First-principles data

| Crystal | Symmetry | Method | CIE 1976 lightness | Color coordinate a* | b* (CIELAB color) | Chroma (C*_ab) |
|---|---|---|---|---|---|---|
| rhombohedral ReCl₆ | R3̄ | r2SCAN+rVV10 | 68 | -7 | 4 | 8 |